DFT results

Mn on Ti's site in PbTi3O7 (P21/m) (site 2e at 0.55 0.25 0.9) was studied in hybrid DFT (HSE06), where its (−/0) thermodynamic transition level above the valence band edge equals 1.30 eV, its (−/0) thermodynamic transition level below the conduction band edge equals 2.01 eV, its (2−/−) thermodynamic transition level above the valence band edge equals 2.41 eV and its (2−/−) thermodynamic transition level below the conduction band edge equals 0.90 eV.
a (110)-oriented PdBa surface (#63) (top layer Ba, then Pd) was studied in DFT (r2SCAN), where its work function Φ equals 1.9 eV.